Calculated properties

At the r2SCAN on HSE06 geometries level, vanadium substituting for zinc in ZnO (charge +2, spin 1/2, about Cs symmetry, nucleus: O with 1 V at 1.81 Å and 3 Zn at 2.09 to 2.13 Å, 1.81 Å from the atom with the most spin, mean of 2 alike) (remark: in a test radical the isotropic part was over 25% off the all-electron value) shows an isotropic ¹⁷O HFCC of 0.50 MHz and an anisotropic part b of the ¹⁷O hyperfine interaction (A∥ = a_iso + 2b) of -5.86 MHz.
According to PBEsol on HSE06 geometries, C on O's site in alpha-Al2O3 (R-3c) (charge 0, spin 1, about C2 symmetry, nucleus: O with 4 Al at 1.85 to 1.98 Å, 2.72 Å from the atom with the most spin, mean of 2 alike) has an isotropic ¹⁷O HFCC of -4.47 MHz, an anisotropic part b of the ¹⁷O hyperfine interaction (A∥ = a_iso + 2b) of -3.14 MHz, a ¹⁷O NQCC of 2.32 MHz and a net unpaired spin inside the atomic Voronoi polyhedron of 0.037 electrons.
At the PBEsol on HSE06 geometries level, molybdenum substituting for hafnium in m-HfO₂ (charge -2, spin 1, about C1 symmetry, nucleus: O with 2 Hf at 2.01 to 2.03 Å and 1 Mo at 2.06 Å, 2.06 Å from the atom with the most spin) (remark: this charge is never the stable one) shows an isotropic ¹⁷O HFCC of 1.08 MHz, an anisotropic part b of the ¹⁷O hyperfine interaction (A∥ = a_iso + 2b) of 3.04 MHz, a ¹⁷O NQCC of 1.35 MHz and a net unpaired spin inside the atomic Voronoi polyhedron of 0.087 electrons.
According to HSE06, a zirconium self-interstitial in monoclinic ZrO₂ (#14) (charge +3, spin 1/2, about C1 symmetry, nucleus: O with 4 Zr at 2.04 to 2.33 Å, 4.31 Å from the atom with the most spin) has an isotropic ¹⁷O HFCC of -1.05 MHz, an anisotropic part b of the ¹⁷O hyperfine interaction (A∥ = a_iso + 2b) of -3.39 MHz, a ¹⁷O NQCC of 1.31 MHz, a η_Q of 0.55, a net unpaired spin inside the atomic Voronoi polyhedron of 0.025 electrons and a site-projected net spin of p character (PAW sphere) of 0.011 electrons.
According to r2SCAN on HSE06 geometries, gallium substituting for silicon in low quartz (SiO₂) (charge +1, spin 1, about C1 symmetry, nucleus: O with 2 Si at 1.60 to 1.64 Å, 2.48 Å from the atom with the most spin) (remark: HSE06, which gave the structure, may spread the hole too far; in a test radical the isotropic part was over 25% off the all-electron value) has an isotropic ¹⁷O HFCC of -10.4 MHz and an anisotropic part b of the ¹⁷O hyperfine interaction (A∥ = a_iso + 2b) of -11.1 MHz.
At the PBEsol on HSE06 geometries level, La on Zr's site in HfZrO4 (Pc) (polar orthorhombic phase, Hf and Zr in alternate (001) planes, charge +1, spin 1, about C1 symmetry, nucleus: O with 1 O at 2.08 Å, 1 Hf at 2.09 Å, 1 Zr at 2.13 Å and 1 La at 2.31 Å, 5.24 Å from the atom with the most spin) (remark: a lower, rearranged state exists; the defect's images may have set the spin's place) shows an isotropic ¹⁷O HFCC of -18.9 MHz, an anisotropic part b of the ¹⁷O hyperfine interaction (A∥ = a_iso + 2b) of -35.1 MHz, a ¹⁷O NQCC of -6.74 MHz and a net unpaired spin inside the atomic Voronoi polyhedron of 0.442 electrons.
At the PBEsol on HSE06 geometries level, a vacancy–nitrogen defect pair (V(O)–N(O)) in InGaZnO₄ (#10) (Ga and Zn ordered in rows, charge 0, spin 1/2, on the O site with 2 Ga and 2 Zn at a mean 1.99 Å and the O site with 2 Ga and 2 Zn at a mean 2.03 Å, about C1 symmetry, nucleus: O with 1 Ga at 1.93 Å and 3 In at 2.22 to 2.23 Å, 1.93 Å from the atom with the most spin) (remark: this charge is never the stable one) shows an isotropic ¹⁷O HFCC of -66.3 MHz, an anisotropic part b of the ¹⁷O hyperfine interaction (A∥ = a_iso + 2b) of -7.32 MHz, a ¹⁷O NQCC of -2.87 MHz and a net unpaired spin inside the atomic Voronoi polyhedron of 0.061 electrons.
At the HSE06 level, zinc substituting for indium in bixbyite In₂O₃ (charge +1, spin 1, on the In site with 6 O at a mean 2.19 Å, about C2 symmetry, nucleus: O with 4 In at 2.14 to 2.29 Å, 2.66 Å from the atom with the most spin, mean of 2 alike) (remark: a lower, rearranged state exists) shows an isotropic ¹⁷O HFCC of -6.65 MHz, an anisotropic part b of the ¹⁷O hyperfine interaction (A∥ = a_iso + 2b) of -8.45 MHz, a ¹⁷O NQCC of -1.40 MHz, a η_Q of 0.31, a net unpaired spin inside the atomic Voronoi polyhedron of 0.095 electrons and a spin-up minus spin-down s occupation in the atom's PAW sphere of 0.002 electrons.
At the DD-PBE0 on HSE06 geometries level, copper substituting for titanium in anatase TiO₂ (charge +1, spin 2, about Cs symmetry, nucleus: O with 2 Ti at 1.89 to 1.96 Å and 1 Cu at 1.95 Å, 1.95 Å from the atom with the most spin, mean of 2 alike) (remark: a lower, rearranged state exists) shows an isotropic ¹⁷O HFCC of -18.6 MHz, an anisotropic part b of the ¹⁷O hyperfine interaction (A∥ = a_iso + 2b) of -5.81 MHz, a ¹⁷O NQCC of -3.97 MHz and a net unpaired spin inside the atomic Voronoi polyhedron of 0.160 electrons.
According to HSE06, P on O's site in MgO (Fm-3m) (charge +2, spin 1/2, about C2 symmetry, nucleus: O with 6 Mg at 1.94 to 2.14 Å, 3.15 Å from the atom with the most spin, mean of 2 alike) (remark: this charge is never the stable one) has an isotropic ¹⁷O HFCC of 1.58 MHz, an anisotropic part b of the ¹⁷O hyperfine interaction (A∥ = a_iso + 2b) of 0.07 MHz, a ¹⁷O NQCC of 1.14 MHz, a η_Q of 0.48, a net unpaired spin inside the atomic Voronoi polyhedron of -0.002 electrons and a site-projected net spin of p character (PAW sphere) of -0.001 electrons.
According to DD-PBE0 on HSE06 geometries, an oxygen monovacancy in beta-Ga₂O₃ (#12) (charge +1, spin 1/2, on the O site with 3 Ga at a mean 1.91 Å, about Cs symmetry, nucleus: O with 3 Ga at 1.84 to 1.95 Å, 1.84 Å from the atom with the most spin, mean of 2 alike) (remark: this charge is never the stable one) has an isotropic ¹⁷O HFCC of -46.6 MHz, an anisotropic part b of the ¹⁷O hyperfine interaction (A∥ = a_iso + 2b) of -9.91 MHz, a ¹⁷O NQCC of 6.70 MHz and a net unpaired spin inside the atomic Voronoi polyhedron of 0.060 electrons.
According to PBEsol on HSE06 geometries, B on Ge's site in α-quartz GeO2 (P3121) (charge +1, spin 1, about C1 symmetry, nucleus: O with 2 Ge at 1.73 to 1.75 Å, 4.74 Å from the atom with the most spin) (remark: a lower, rearranged state exists) has an isotropic ¹⁷O HFCC of 0.21 MHz, an anisotropic part b of the ¹⁷O hyperfine interaction (A∥ = a_iso + 2b) of -3.31 MHz, a ¹⁷O NQCC of -7.72 MHz and a net unpaired spin inside the atomic Voronoi polyhedron of 0.040 electrons.